| compound | space group | case | method | remark | result |
|---|---|---|---|---|---|
| PZT 50/50 | I4/m | +1.6% biaxial strain in (001), no Poisson relaxation | PBEsol | - | E(ε) − E(0) 7.078 meV per atom; average in-plane stress (tensile positive) 5.699 GPa |
| h-boron nitride | P63/mmc | (0001)-plane biaxial strain: +3% | r2SCAN+rVV10 | - | E(ε) − E(0) 51.24 meV per atom; average in-plane stress (tensile positive) 29.25 GPa |
| Mg4SiGe | R-3m | (0001)-plane biaxial strain: +1.6% | PBE | - | E(ε) − E(0) 4.068 meV per atom; average in-plane stress (tensile positive) 1.854 GPa |
| D023 ZrAl3 | I4/mmm | +2% biaxial strain in the (001) plane, other dimensions held | EAM (force field) | - | E(ε) − E(0) 5.685 meV per atom; average in-plane stress (tensile positive) 2.321 GPa |
| ilmenite lithium niobate | - | +2.4% biaxial strain in (0001), no Poisson relaxation | PET-OMat-S (machine-learned potential) | - | E(ε) − E(0) 11.57 meV per atom; average in-plane stress (tensile positive) 6.362 GPa |
| kesterite CZTSe | - | +1.5% biaxial strain in (001), no Poisson relaxation | PET-OMAD-S+D3(BJ) (machine-learned potential) | - | E(ε) − E(0) 4.378 meV per atom; average in-plane stress (tensile positive) 2.069 GPa |
| AgAl | R-3m | +2.4% biaxial strain in the (0001) plane, other dimensions held | PET-OMAD-S (machine-learned potential) | - | E(ε) − E(0) 13.90 meV per atom; average in-plane stress (tensile positive) 4.963 GPa |
| sodium tetrafluoroaurate | I4/mcm | (110)-plane biaxial strain: -1% | PBE | - | E(ε) − E(0) 0.672 meV per atom; average in-plane stress (tensile positive) -0.664 GPa |
| K2ClBr | C2/m | +2.25% shear strain between [100] and [010] | PET-OMAD-S (machine-learned potential) | - | E(ε) − E(0) 0.719 meV per atom; shear stress 0.316 GPa |
| FeSb | Cmcm | +0.5% biaxial strain in the (001) plane | PET-OMat-S (machine-learned potential) | - | E(ε) − E(0) 0.406 meV per atom; average in-plane stress (tensile positive) 0.730 GPa |
| HgGeO3 | R32 | (0001)-plane biaxial strain: -3% | PBEsol | - | E(ε) − E(0) 25.97 meV per atom; average in-plane stress (tensile positive) -11.74 GPa |
| beryllium carbide | Fm-3m | (110)-plane biaxial strain: +2.4% | PBEsol | - | E(ε) − E(0) 12.44 meV per atom; average in-plane stress (tensile positive) 11.86 GPa |
| AlIn4GaTe3Se3 | - | nanosheet, -1.5% in-plane biaxial strain | r2SCAN | - | E(ε) − E(0) 4.147 meV per atom; average in-plane stress (tensile positive) -1.205 N/m |
| Sr6PbSnO2 | P4/mmm | uniaxially strained by +2% along [100] | LDA | - | E(ε) − E(0) 2.802 meV per atom; uniaxial normal stress (compression negative) 1.778 GPa |
| Ge9Si5 | R3m | (0001)-plane biaxial strain: +1.6% | GFN1-xTB (tight binding) | - | E(ε) − E(0) 5.408 meV per atom; average in-plane stress (tensile positive) 2.238 GPa |
| Mg6ZnS7 | R-3m | (0001)-plane biaxial strain: -2.25% | PET-OMat-S+D3(BJ) (machine-learned potential) | - | E(ε) − E(0) 9.698 meV per atom; average in-plane stress (tensile positive) -4.197 GPa |
| Mo4SSeTe6 | P3m1 | uniaxially strained by +1.5% along [11-20] | rev-vdW-DF2 | - | E(ε) − E(0) 1.896 meV per atom; uniaxial normal stress (compression negative) 1.776 GPa |
| WZ aluminum arsenide | - | +3% biaxial strain in (0001), no Poisson relaxation | SevenNet-0 (machine-learned potential) | - | E(ε) − E(0) 19.71 meV per atom; average in-plane stress (tensile positive) 4.110 GPa |
| Ba3HfSn2O9 | P4/mmm | (001)-plane biaxial strain: -1% | r2SCAN | - | E(ε) − E(0) 3.475 meV per atom; average in-plane stress (tensile positive) -3.654 GPa |
| BaSnP2O8 | C2/m | uniaxially strained by +2.4% along [001] | SevenNet-0+D3(BJ) (machine-learned potential) | - | E(ε) − E(0) 2.457 meV per atom; uniaxial normal stress (compression negative) 2.255 GPa |
| NaAgH2O2 | Pma2 | +1.2% biaxial strain in the (010) plane | PBEsol | - | E(ε) − E(0) 0.396 meV per atom; average in-plane stress (tensile positive) 0.785 GPa |
| GeSi2 | P-3m1 | -2.4% uniaxial strain along [1-100] | PBEsol | - | E(ε) − E(0) 5.815 meV per atom; uniaxial normal stress (compression negative) -3.654 GPa |
| Ga8P3NAs4 | R3m | (0001)-plane biaxial strain: +0.75% | HSE06 | doubtful: it includes the strain energy of another functional's geometry | E(ε) − E(0) -0.412 meV per atom |
| GaAlN2 | Cm | +2% biaxial strain in the (001) plane | SevenNet-l3i5+D3(BJ) (machine-learned potential) | - | E(ε) − E(0) 9.141 meV per atom; average in-plane stress (tensile positive) 6.524 GPa |
| Ti2NbCN2 | P-3m1 | (0001)-plane biaxial strain: -3% | MACE-MPA-0 (machine-learned potential) | - | E(ε) − E(0) 32.48 meV per atom; average in-plane stress (tensile positive) -18.28 GPa |
| Fe2P-type barium chloride | - | uniaxially strained by -3% along [0001] | CHGNet 0.3.0 (machine-learned potential) | - | E(ε) − E(0) 1.891 meV per atom; uniaxial normal stress (compression negative) -0.677 GPa |
| Sn2Ge5Si5 | P3m1 | uniaxially strained by +1% along [11-20] | LDA | - | E(ε) − E(0) 0.753 meV per atom; uniaxial normal stress (compression negative) 1.099 GPa |
| Ge2Sb2Se2Te3 | Cm | +1.5% uniaxial strain along [100] | PET-OMat-S (machine-learned potential) | - | E(ε) − E(0) 0.780 meV per atom; uniaxial normal stress (compression negative) 0.516 GPa |
| InAlO3 | R32 | +1.6% biaxial strain in (11-20), no Poisson relaxation | MACE-MPA-0 (machine-learned potential) | - | E(ε) − E(0) 6.703 meV per atom; average in-plane stress (tensile positive) 6.056 GPa |
| In3GaP4 | Cm | +1% uniaxial strain along [001] | r2SCAN | - | E(ε) − E(0) 0.736 meV per atom; uniaxial normal stress (compression negative) 1.020 GPa |
| Ge5Si9 | R3m | (10-10)-plane biaxial strain: -0.5% | PBEsol | - | E(ε) − E(0) 0.662 meV per atom; average in-plane stress (tensile positive) -0.985 GPa |
| zirconium silicon telluride | P4/nmm | (100)-plane biaxial strain: -0.5% | PBE+D3(BJ) | - | E(ε) − E(0) 0.574 meV per atom; average in-plane stress (tensile positive) -0.879 GPa |